Simulation summary

A top Ga atom (originally bonded to 5 F) carrying 1 N2H4 on five-coordinate site of GaF3(01-12) (simulation cell with a 2.01 nm² cross-section parallel to the surface) was studied in r2SCAN+rVV10, where its Bader charge of the Ga atom equals 2.14 e, its total Bader charge of the ligands equals 0.23 e, its outward displacement of the Ga atom equals 0.24 Å, its length of the Ga atom's shortest bond to the surface equals 1.90 Å and its number of the Ga atom's remaining bonds to the surface equals 5.